DFT results

| Formula | Space group | System | Theory | Remark | Result |
|---|---|---|---|---|---|
| tetragonal CaCdO₂ | P4/mmm | - | r²SCAN+rVV10 | doubtful: the k-mesh, or the interpolation on it, may be too coarse | density of states N(E) averaged over approximately EF ± 0.2 eV 0.066 states/eV per atom |
| trigonal WMoSe₂Te₂ | P3m1 | (0001) plane strained biaxially by +2.25% | rVV10 | without LO-TO splitting | maximum zone-center phonon frequency (no LO-TO splitting) 308 cm-1 |
| hexagonal NbP | P6₃/mmc | starting from the wurtzite structure | RPBE | - | energy relative to the I41md phase 418.1 meV/atom |
| Fe₂PCl | - | two-dimensional (2D) nanosheet | DFT-PBE | doubtful | electron work function 5.53 eV |
| orthorhombic MnCoPdNi | Pmm2 | (100) plane strained biaxially by +2.25% | MACE-MPA-0 (machine-learned potential) | - | strain energy per atom 12.87 meV/atom; average in-plane stress (tensile positive) 6.946 GPa |
| trigonal CdHgZnS₃ | P3m1 | shear strain of +2.25% between the [11̄00] and [112̄0] directions | Stillinger-Weber (force field) | - | strain energy per atom 1.364 meV/atom; τ_shear 0.831 GPa |
| Ga2TeS | Fmmm | at 4.5 GPa | PET-OMAD-S (machine-learned potential) | - | average volume per atom 21.1 Å^3/atom |
| GeP | - | sheet, +2.25% biaxial strain in its plane | DFT (LDA) | - | lowest zone-centre optic mode frequency (negative when imaginary) 64.10 cm-1 |
| monoclinic ZnFe₂Al₂O₇ | C2/c | - | PBE+U | - | unit-cell parameter a 13.10 Å; lattice parameter b 9.466 Å; c-axis lattice parameter 5.255 Å; conventional-cell β 110.2 ° |
| orthorhombic TaNbP₂ | Imm2 | +1.6% (001) biaxial strain, out-of-plane dimension fixed | revPBE | - | calculated bandgap 0.00 eV |
| tetragonal SnCO₄ | I4̄ | - | DFT-PBE | without LO-TO splitting | maximum zone-center phonon frequency (no LO-TO splitting) 946 cm-1 |
| orthorhombic BaSrZr₂O₆ | Amm2 | (010) plane strained biaxially by -1.5% | DFT-PBE | - | unit-cell parameter a 8.280 Å; lattice parameter b 6.007 Å; c-axis lattice parameter 5.868 Å; density 5.728 g/cm³; mean nearest-neighbor separation 2.228 Å; min. O–1NN distance 2.045 Å |
| rhombohedral In₂GaB₂P₅ | R3m | - | PET-OMat-S (machine-learned potential) | - | G_Hill 39.95 GPa; Hill-averaged Young's modulus 102.7 GPa; elastic constant C11 116.9 GPa; elastic constant C12 42.93 GPa; elastic constant C13 55.57 GPa; elastic constant C33 200.6 GPa |
| hexagonal Mo₂SSeTe₂ | P6̄m2 | P6̄m2 configuration, 0% heteroatomic pairs | rev-vdW-DF2 | - | energy relative to the P3m1 ordering 2.349 meV/atom |
| CdHgTe2 | P3m1 | +1.5% biaxial strain in the (0001) plane | DFT-PBEsol | - | strain energy per atom 3.304 meV/atom; average in-plane stress (tensile positive) 1.064 GPa |
| orthorhombic KVOSe | Pmm2 | - | DFT-PBEsol | - | density of states N(E) averaged over approximately EF ± 0.2 eV 0.410 states/eV per atom; mean carrier speed at the Fermi energy 2.514 10⁵ m/s; spin polarisation near the Fermi level 98.01 %; maximum site-projected spin moment 1.821 μ_B |